Q: What does r2SCAN+rVV10 give for a short-circuited Ir(111)/Hf0.5Zr0.5O2(111)/Ir(111) capacitor with the film in the ferroelectric Pca2_1 phase (6 cation planes thick, ordered alloy, fcc Ir strained to fit the film, abrupt single-domain model, polarization counted from cubic fluorite, polarized from bottom to top, with one O vacancy just above cation plane 4 from the bottom (by its place in the cubic fluorite), on a site that is fourfold in the bulk, one per 45 Å², neutral cell, planes counted from the interface that the polarization points away from) (remark: not checked against measurements)?
A: The local cation–anion polar displacement normal to the interface at cation plane 1 is 0.10 Å, the local cation–anion polar displacement normal to the interface at cation plane 2 is 0.16 Å, the local cation–anion polar displacement normal to the interface at cation plane 3 is 0.15 Å, the local cation–anion polar displacement normal to the interface at cation plane 4 is 0.16 Å, the local cation–anion polar displacement normal to the interface at cation plane 5 is 0.22 Å and the local cation–anion polar displacement normal to the interface at cation plane 6 is 0.29 Å.

Q: What does DFT-r2SCAN give for an In atom (with a share of the trapped electrons; neighbours O at 2.16, 2.25, 2.28 and 2.31 Å; nearest metal Zn at 3.08 Å; 3.91 Å from the defect) at interstitial H (charge -1; as a hydroxyl; nearest metals In at 2.6 Å, In at 2.7 Å, Ga at 2.7 Å, In at 2.8 Å and In at 3.0 Å) in amorphous In-Ga-Zn oxide (In:Ga:Zn = 2:1:2) (remark: such values missed their lab check, which had only other elements; a learned potential made the glass; it may ionize in a larger cell; metals trap two of the electrons, and in HSE06 such forms are almost never as stable as charge +1; includes a lasting rearrangement of the glass)?
A: The C_Q (e²qQ/h) of ¹¹⁵In is 206 MHz and the quadrupolar asymmetry parameter η_Q is 0.49.

Q: What does DFT-r2SCAN give for N on O's site next to N on O's site in rhombohedral LaAlO3 (R-3c) (in its lowest form at each charge) (remark: rough, as the host's stress is far from linear; not checked against measurements)?
A: The dε(+3/+2)/dP, referenced to the VBM is -29 meV/GPa and the rate of change with pressure of E_C − E_T for the (+3/+2) level is 23 meV/GPa.

Q: What does rev-vdW-DF2 give for HCOOH(ad) → COOH(ad) + H(ad) on Cp/Mo(110) (Cp precoverage 2.3 × 10¹⁴ cm⁻²) (lateral cell area: 1.75 nm²) (remark: the barrier may be too high, as the path starts above the reactants' lowest state)?
A: The ΔZPE‡ (forward) is -0.14 eV.

Q: What does DFT-HSE06 give for N_O + H near the interface of amorphous HfO2 on amorphous In2O3 (0.6 Å deep in a-In2O3, measured from interface 1) (remark: one site in one model; one charge is only metastable; the glass itself may hold the carrier; the passivant doesn't stay bonded at the defect; includes a wider rearrangement of the stack; an unsure charge correction; its depth differs with its charge; this method missed its lab check)?
A: The (+6/+5) charge transition level above the VBM of amorphous In2O3 is 2.56 eV.

Q: What does DFT-r2SCAN give for Ir_Hf at the (0001) I2 stacking fault in hexagonal hafnium (Hf) (P63/mmc) (remark: not checked against measurements; a lower structure may be missing)?
A: The segregation energy at the site closest to the fault plane (negative = bound) is -0.098 eV and the ΔE_seg (most favorable site near the fault, negative = segregation favored) is -0.211 eV.

Q: What does LC-ωPBE-D3(BJ)/SMD//B3LYP-D4 give for Sn-O bond breaking by H2O2(aq), without O-O scission, in SnO modeled as a Sn(OH)-OSnOH cluster (3 additional explicit waters, etchant concentration 1 mol/L, via initial coordination of the entering group to the metal) (remark: this method missed its lab check; in ωB97M-V/SMD it lies below a neighboring minimum, so is no barrier from that side; includes the metal's uptake of water; the metal may hold too few waters; forms with a further bridge, which can be much lower, were left out)?
A: The ΔG‡ of TS2 (Sn–O bond making with H transfer, 25 °C) measured from the separated reactants is -73.6 kJ/mol.

Q: What does TASK give for vacant As site near the boundary between Al2O3 and In0.5Ga0.5As(110) (interface 1 (Al2O3 on the upper (110) face of In0.5Ga0.5As), 3.1 Å into In0.5Ga0.5As, bonded to 2 Ga + 2 In) (remark: one site in one model; one charge is only metastable; not converged with the cell's size; the same calculation in HSE06 missed its lab check)?
A: The ε(+3/+1) − E_VBM, In0.5Ga0.5As is -0.47 eV and the ε(+2/+1) − E_VBM, In0.5Ga0.5As is -0.85 eV.

Task: estimate the r2SCAN on HSE06 geometries result for Nb on Hf's site next to Sr on Hf's site in monoclinic HfO2 (P21/c) (charge 0, spin 1/2, about C1 symmetry, nucleus: Nb with 7 O at 1.83 to 2.27 Å, part of the defect, 3.87 Å from the atom with the most spin) (remark: this charge is never the stable one).
Answer: spin-up minus spin-down electron count in the atom's Voronoi cell 0.000 electrons

Task: estimate the r2SCAN ΔSCF on r2SCAN+rVV10 geometries result for a C atom (bonded to 3 H and C, and to Ti of the surface) of intact adsorbed Ta(NtBu)(NEt2)3 on bare TiSi2 (001) substrate (C54 phase) (surface concentration Γ = 0.64 nm⁻²) (remark: not checked against measurements; the thin slab distorts; the surface is metastable, as it has a lower form; partly dissociated, with a bond stretched by over 18%; at best metastable, as a reacted form is lower; a bond of the surface opens).
Answer: core-level C 1s binding-energy shift (relative to C bonded to 3 H and C in gaseous Ta(NtBu)(NEt2)3, 1.53 Å from its heavy neighbour, after adding the adsorbate-free surface's work function) -0.84 eV, initial-state part of the C 1s shift (relative to C bonded to 3 H and C in gaseous Ta(NtBu)(NEt2)3, 1.53 Å from its heavy neighbour, after adding the adsorbate-free surface's work function) 1.36 eV and final-state (screening) part of the C 1s shift (relative to C bonded to 3 H and C in gaseous Ta(NtBu)(NEt2)3, 1.53 Å from its heavy neighbour, after adding the adsorbate-free surface's work function) -2.20 eV

Q: What does DFT-r2SCAN give for anatase TiO2 (I41/amd) with Sn on 1.56% of the Ti sites (4.6×10²⁰ cm⁻³) (periodic array of neutral dopants, at the undoped r2SCAN lattice, no spin-orbit coupling) (remark: not checked against measurements)?
A: The conduction band velocity renormalization v/v_undoped at the nominal Fermi level for one electron per dopant (corrected for Brillouin-zone folding) is 0.99, the retained spectral weight (unfolded conduction band, at the level for 1 electron/dopant) is 97 %, the site-projected CB weight on Sn (at the filling level for 1 electron/dopant) is 0.0 % and the projection of the pristine host conduction band onto the atom the dopant replaces, at the Fermi energy assuming one electron per dopant is 1.5 %.

Q: What does DFT-PBEsol give for Al/H co-substituted tetragonal Hf0.5Zr0.5O2 of space group P42/nmc, with Al on 6.25% of cation sites and H on 3.12% of anion sites (σ = 0, single SQS configuration, Hf15Zr15Al2O62H2) (remark: not checked against measurements; the tetragonal cell is distorted, and is tetragonal only on average)?
A: The shortest edge length of the pseudo-cubic unit cell is 5.049 Å, the intermediate pseudocubic lattice constant is 5.058 Å and the longest pseudocubic lattice constant is 5.192 Å.

Task: estimate the HSE06 ΔSCF on r2SCAN+rVV10 geometries result for an O atom (bonded to C, and to Si of the surface; one of 2 alike) of intact adsorbed Mo(CO)6 on bare (0001) β-Si3N4 (surface concentration Γ = 0.67 nm⁻²) (remark: not checked against measurements; the surface is metastable, as it has a lower form; at best metastable, as a reacted form is lower).
Answer: shift in O 1s binding energy from O bonded to C in gaseous hexacarbonylmolybdenum -1.77 eV

Task: estimate the TASK result for interstitial H near the interface of HfO2 on Si(001) (0.2 Å into the Si from interface 1, the upper (001) face of Si against HfO2, bonded to 1 O at charge +1, bonded to 2 Hf at charge -1) (remark: one site in one model; one charge is only metastable; its rebonding leaves an atom further out short of a bond; its depth differs with its charge; the same calculation in HSE06 missed its lab check).
Answer: +1/0 trap level above the silicon valence band edge 2.41 eV and 0/-1 trap level above the silicon valence band edge -0.08 eV

Q: What does DFT-PBEsol give for the band of the rock of CH3 bonded to N (the 3rd highest in wavenumber of 4 such; one mode per cell) at the reacting site after the step SiMe3(NMe2) → SiMe3* + NMe2* on unpassivated Ge(100) reconstructed into asymmetric dimers with p(2×2) periodicity (A_cell = 1.3 nm²) (remark: the product may have lower forms)?
A: The ν̃_harm is 1055 cm⁻¹.

Q: What does rev-vdW-DF2 give for the reaction TiCp2(NH)* → TiCp(NH)* + (Cp)* on N/Ti-terminated TiN(100) (remark: this method missed its lab check)?
A: The activation barrier relative to the adsorbed reactant is 0.31 eV.